First-principles data

| Compound | Space group | Case | Theory | Remark | Result |
|---|---|---|---|---|---|
| RuSb | Pnma, #62 | - | r²SCAN + SOC | not checked against measurements | Fermi surface area summed over both spins 24.1 Å⁻²; mean Fermi velocity 3.50 ×10⁵ m/s; density of states at the Fermi level 0.995 states/(eV atom) |
| Al_In-H complex near the a-HfO2/a-In3GaZn2O8 interface | - | d_int = 3.3 Å (in a-In3GaZn2O8, from interface #1) | HISS | one site in one model; not checked against measurements | passivation reaction energy (negative if exothermic) exchanging atoms with H2 molecules (Fermi level at mid-gap of amorphous In3GaZn2O8) -1.56 eV |
| InGaZnO4 in a low-density amorphous state at 5.53 g/cm³ | - | O atom (bonded to 2 In and 1 Ga; 3.38 Å from the defect) at an O vacancy holding two H (charge 0; as two H on metals; the missing O was bonded to 3 In and 1 Ga; nearest metals Ga at 1.9 Å, In at 2.3 Å, In at 2.4 Å, In at 2.8 Å and In at 3.6 Å) | r2SCAN | not checked against measurements; a learned potential made the glass; includes a lasting rearrangement of the glass; with the core hole its sign may differ | initial-state O 1s binding-energy shift (relative to its element's mean in the defect-free film) -0.19 eV; initial-state O 1s binding-energy shift (relative to the same atom without the defect) 0.05 eV |
| antipolar o-phase (Pbca) of ZrO2 in which N replaces 6.25% of the host anions and charge-balancing vacancies take up 3.12% of the O sublattice | - | σ = 0, Zr32O58N4 supercell | r2SCAN | not checked against measurements | shortest edge of the pseudocubic cell 5.071 Å; middle edge of the pseudocubic cell 5.122 Å; longest edge of the pseudocubic cell 5.243 Å |
| neutral complex [Zr(CHO2)(OH)3(H2O)2] in water | - | distorted octahedral, singlet, ligand bound by 1 carboxyl O; ligand, in any protonation state: formate | ωB97M-V/SMD//B3LYP-D4 with no outer waters | - | HOMO energy -10.638 eV; LUMO energy (may be a diffuse state) 0.646 eV; continuum solvation energy -146.5 kJ/mol; dipole moment 8.60 D |
| clean Mo(110) | - | HfI4 adsorbed, 1.12 nm² periodic slab model | r²SCAN+rVV10 | - | molecular adsorption energy (negative if bound) -5.70 eV |
| gaseous LaCl2(NEtMe)⁺ | - | doublet, cation of: dichloro(ethylmethylamido)lanthanum | ωB97X-D3(BJ) | - | zero-point energy 3.017 eV |
| interfacial Ta in the Ir(111)/Ti-TiN(111) coincidence interface (Ti-terminated TiN) | - | one impurity atom per 1.02 nm², near-coincidence match of 16:13 surface cells, in-plane rotation 13.9°, misfit accommodated by straining TiN 0.8% and 0.8% | RPBE | the same calculation in r2SCAN missed its lab check; an idealized interface, with no sites tried inside the TiN; the conductor would break within itself first | Rice-Wang change in the work of separation per solute atom (negative if embrittling) (solute on the TiN fracture surface) 4.12 eV |
| dissociation of InCl2(NiPr2) into InCl(NiPr2) and Cl in the gas phase | - | - | r²SCAN-D4//ωB97X-D3(BJ) | not checked against measurements | bond dissociation energy at 0 K 3.62 eV |
| As in place of one Co atom in the top plane of the ferromagnetic Co(0001) surface | - | - | BEEF-vdW on rescaled rev-vdW-DF2 geometries | the same calculation in rev-vdW-DF2 missed its lab check on pure metals | substitution energy (As taken from gaseous AsH3 minus 3/2 H2, Co returned to ferromagnetic solid Co) -2.00 eV; segregation energy (from the like site 4.0 Å deep, negative if this site is favored) -1.38 eV |
| Σ19 (32-50) twin boundary in WC-type MoP | - | - | r2SCAN | not checked against measurements | work of separation to the crystal's plain, relaxed faces 3.82 J/m²; work of cleaving the perfect crystal on the boundary's planes 5.07 J/m² |
| CO* adlayer on Sc–Si-terminated ScSi(010) (axis lengths c < a < b) | - | periodic surface cell of 1.16 square nanometres | rev-vdW-DF2 | not checked against measurements | mean adsorption energy per adsorbate (negative if bound) (0.9 per nm²) -1.67 eV; mean adsorption energy per adsorbate (negative if bound) (3.4 per nm²) -1.69 eV; mean adsorption energy per adsorbate (negative if bound) (4.3 per nm²) -1.53 eV; mean adsorption energy per adsorbate (negative if bound) (5.2 per nm²) -1.43 eV; mean adsorption energy per adsorbate (negative if bound) (6.9 per nm²) -1.30 eV; mean adsorption energy per adsorbate (negative if bound) (8.6 per nm²) -1.18 eV |
| AlB2-type vanadium diboride | - | monocrystalline with (0001) top facet, current flow along [11-20], zero surface specularity | r²SCAN + a Boltzmann size-effect model | not checked against measurements; its bulk resistivity comes from a calculation that missed its lab check | square-wire resistivity at 295 K (5 nm wide) 26.4 μΩ cm; square-wire resistivity at 295 K (10 nm wide) 17.4 μΩ cm; square-wire resistivity at 295 K (20 nm wide) 12.9 μΩ cm |
| lone aluminum atom on a free-standing one-layer InSe membrane with one missing Se atom in the top face | - | adatom arriving from the upper side, at its relaxed position, 63-atom periodic layer | r²SCAN+rVV10 | - | highest filled level relative to the vacuum (on the atom's side) -4.88 eV; lowest empty level relative to the vacuum (on the atom's side) -4.42 eV |
| gas-phase electron-impact dissociative ionization e + BCl2(AsH3) → BCl2⁺ + AsH3 + 2e | - | - | B2GP-PLYP-D3(BJ)//ωB97X-D3(BJ) | not checked against measurements | thermochemical threshold energy at 0 K 7.73 eV |
| interfacial Mn in the Ir(111)/SiO2(0001) coincidence interface (crystalline SiO2, α-quartz structure, O-terminated) | - | substitutional on Ir (3.2 Å from the interface plane, one solute per 0.83 nm²), 13:4 commensurate cells, misorientation 13.9°, SiO2 strains -0.4% and -0.4% | r2SCAN | not checked against measurements; an idealized interface, with no sites tried inside the SiO2; the partner has distorted; a lower, rearranged form isn't counted | segregation energy from a substitutional site in bulk Ir (negative if bound) -0.49 eV |
| clean Ru(0001) | - | C atom (in C4H4S; bonded to H and 2 C, and to Ru of the surface; one of 2 alike) of reacted thiophene (rearranged), at a coverage of 0.99/nm² | RPBE ΔSCF on r²SCAN+rVV10 geometries | not checked against measurements; other products may be lower | core-level C 1s binding-energy shift (relative to C bonded to H and 2 C in gaseous thiophene, after adding the adsorbate-free surface's work function) -1.35 eV |
| isolated slab with 6 metal-atom layers built from bulk ferroelectric Pca21 HfO2 in the (001) orientation | - | P along c, 1 F⁻ added to the P+ surface and 1 H⁺ to the P− surface per 26 Å² | r²SCAN+rVV10 | not checked against measurements | surface energy (mean of both faces, relative to the crystal and free HF at 0 K) 1.49 J/m²; energy relative to the bulk monoclinic (P21/c) phase and free HF at 0 K 450.6 meV per cation; energy of the crystal that it was cut from relative to the bulk monoclinic (P21/c) phase 44.8 meV per cation |
| bare CoSi2(111), ending in a Si-Co-Si trilayer | - | surface Si atom (bonded to 4 Co and 2 Si, and to C of the adsorbate; 1.4 Å below the adsorbate-free surface's top heavy atom) beside reacted CF2 (split into CF (on Co and Si) and F (on Si)), coverage 0.91 per nm² | r²SCAN ΔSCF on r²SCAN+rVV10 geometries | its lab check passed, but had no case like this; other products may be lower | core-level Si 2p3/2 binding energy (from the Fermi level, calibrated to one measured line) 99.56 eV; core-level Si 2p3/2 binding-energy shift (relative to the substrate's own line) 0.17 eV; initial-state part of the Si 2p3/2 shift (relative to the substrate's own line) 0.11 eV; final-state (screening) part of the Si 2p3/2 shift (relative to the substrate's own line) 0.06 eV |
| Si(100)-(2×1) with one Cl on each dimer atom and adsorbed SiI4 | - | coverage 0.85 × 10¹⁴ cm⁻², molecular state | RPBE-D3//r²SCAN+rVV10 | not checked against measurements | adsorption energy (negative if bound) -0.39 eV |
| the gas-phase reaction Si(CH3)3(OC(CH3)(CHC(CH3)(O))) → Si(CH2)(CH3)(OC(CH3)(CHC(CH3)(O))) + CH4 | - | - | RPBE//PBE0-D3(BJ) | not checked against measurements | reaction enthalpy at 298 K 94.8 kJ/mol |
| sublimation 1/2 Al2(OtBu)2(Me)2Cl2(s) → AlC5ClH12O(g) | - | molecular crystal, space group P21/c, Z = 2 in the primitive cell, hypothetical structure based on the Ga analogue | r²SCAN-D4//rev-vdW-DF2 | the same calculation in rev-vdW-DF2 missed its lab check on differences between like compounds | static sublimation energy (no vibrations) 191.7 kJ/mol; sublimation enthalpy at 298 K (estimated as the static energy minus 2RT) 186.8 kJ/mol |
| gas-phase reaction Zr(CH3)2Cp2 → ZrCp2 + C2H6 | - | - | r²SCAN+rVV10//PBE0-D3(BJ) | not checked against measurements | reaction enthalpy at 298 K 163.1 kJ/mol |
| the gas-phase dissociation HfEtCl⁺ (rearranged) → HfEt + Cl⁺ | - | - | ωB97M-V//ωB97X-D3(BJ) | not checked against measurements | dissociation energy at 0 K 11.59 eV |